Calculated properties

When an O atom (bonded to O and Ga of the surface) of adsorbed atomic O on amorphous InGaZnO4 with 6.9 OH per nm² (coverage 0.86 per nm²) is calculated with PBEsol ΔSCF on r2SCAN+rVV10 geometries (remark: its lab check passed, but had no case like this; one small patch, and a learned potential made the glass; the surface is metastable, as it has a lower form; a bond of the surface opens; less sure, as electrons probably drifted into a level that the hole pulls down), the O 1s core-electron binding energy (CEBE) from the adsorbate-free substrate's vacuum level on a scale anchored to one measured line is 536.35 eV and the binding energy offset of the oxygen 1s photoemission peak from the substrate's own peak is 1.70 eV.

We ran r2SCAN+rVV10 on pentakis(dimethylamido)tantalum adsorbed on a full inhibitor layer of bis(dimethylamino)dimethylsilane (bound by SiMe2(NMe2)2 → SiC6H17N2* + ½ H2; 1.9 per nm²), less one molecule per cell, on bare Ru(0001) (1.57 nm² cell) and found that its minimum H(molecule)–Ru(surface) distance is 2.28 Å, its vertical distance of the precursor's Ta above the undisturbed layer's highest heavy atom is 1.0 Å and its net molecular charge in the adsorbed state (Bader partitioning) is -0.04 e.

We ran r2SCAN ΔSCF on r2SCAN+rVV10 geometries on a C atom (in C6H21HfN3O4Ta; bonded to 3 H and N; one of 6 alike) of the adsorbed product of the step Ta-O-H* + Hf(NMe2)4 → Ta-O-Hf(NMe2)3* + HNMe2 (earlier: TaCl5 binds at O-H and loses Cl as HCl, then H2O replaces the grafted group's Cl with OH, releasing HCl (four times)) on α-cristobalite SiO2(101) with 4.9 single silanols per nm² (coverage 0.61 per nm²) (remark: not checked against measurements; the product may have lower forms) and found that its C 1s binding energy shift relative to C bonded to 3 H and one N in gas-phase TDMAH is -0.38 eV, its initial-state term of ΔEB(C 1s), referenced to C coordinated to 3 H and N in the free Hf(NMe₂)₄ molecule is 0.51 eV and its final-state relaxation part of the C 1s chemical shift relative to C bonded to 3 H and one N in an isolated Hf(NMe2)4 molecule is -0.89 eV.

We ran ωB97X-D3(BJ) on the formation of RuCl3 and SiH3Cl from RuCl4 and SiH3 via gas-phase abstraction (remark: a ground state's spin is unsure) and found that its doublet TS entropy relative to isolated reactants (T = 298 K, p = 1 bar) is -101.5 J/(mol K) and its zero-point energy correction to the activation enthalpy from separated reactants (doublet pathway) is 2.3 kJ mol⁻¹.

When CH2CHCH2O* + O* → CH2CHCHO* + OH* on Cu(111) is calculated with harmonic transition-state theory on rev-vdW-DF2 (remark: this method missed its lab check on barriers), the log10 of the forward rate constant in site⁻¹ s⁻¹ at 200 °C and unit coverages is 6.3, the log10 of the forward rate constant in site⁻¹ s⁻¹ at 300 °C and unit coverages is 7.4, the log10 of the forward rate constant in site⁻¹ s⁻¹ at 400 °C and unit coverages is 8.2 and the log₁₀(k_−1/s⁻¹), reverse step, per site with θ = 1 for each reacting adsorbate, T = 300 °C is 3.3.

We ran HSE06 on a Mn atom occupying a Hf lattice site in baddeleyite-type HfO2 (charge -1, spin 2, about C1 symmetry, nucleus: O with 2 Hf at 1.99 to 2.06 Å and 1 Mn at 2.15 Å, 2.15 Å from the atom with the most spin) and found that its principal component of A(¹⁷O) with the smallest absolute value is -11.1 MHz, its oxygen-17 hyperfine interaction tensor eigenvalue with the middle absolute value is -11.9 MHz, its ¹⁷O A-tensor eigenvalue of largest magnitude is -17.5 MHz and its core-polarization contribution to the ¹⁷O isotropic hyperfine coupling constant is 1.60 MHz.

We ran LAK on r2SCAN geometries on an O atom (bonded to 3 In; 2.67 Å from the defect) at interstitial H (charge -1; as a hydroxyl; nearest metals Zn at 2.6 Å, Ga at 2.6 Å, In at 2.8 Å, Ga at 2.9 Å and Zn at 3.3 Å) in a-InGaZnO (In:Ga:Zn = 3:2:1) (remark: such values missed their lab check; a learned potential made the glass; metals trap two of the electrons, and in HSE06 such forms are almost never as stable as charge +1; includes a lasting rearrangement of the glass) and found that its ¹⁷O QCC (C_Q) is 5.11 MHz.

We ran r2SCAN+rVV10 on a surface Mo atom (bonded to O and 10 Mo, and to Zn of the adsorbate; 1.2 Å below the adsorbate-free surface's top heavy atom) beside intact adsorbed ZnEt2 on Mo(110), with half a layer of O in threefold hollows (2×1) (coverage 0.89 per nm²) (remark: at best metastable, as a reacted form is lower) and found that its r(Mo-O) is 2.06 Å, its shortest Mo-Mo bond distance is 2.61 Å, its Mo-Mo bond length (max) is 3.24 Å and its Mo(surface)-Zn(adsorbate) bond distance is 2.71 Å.

When S at a substitutional site in diamond cubic Si (Fd-3m) (charge +1, spin 1/2, about C3v symmetry, nucleus: Si with 4 Si at 2.35 to 2.37 Å, 3.77 Å from the atom with the most spin, mean of 6 alike) is calculated with r2SCAN on HSE06 geometries, the atomic spin population (Voronoi partitioning) is 0.010 electrons.

We ran LC-ωPBE-D3(BJ)/SMD//B3LYP-D4 on the combined attack of H3PO4 and H3O⁺ on a Si(OSiH3)2F-OSiH3 cluster representing SiO2 with Si–O bond rupture in aqueous medium (3 more waters included explicitly, 1 mol dm⁻³ etchant with its components already associated, proceeds associatively) (remark: this method missed its lab check; in ωB97M-V/SMD it lies below a neighboring minimum, so is no barrier from that side) and found that its Gibbs free energy of the second transition state (H transfer) relative to the separated reactants at 25 °C is 48.6 kJ mol⁻¹.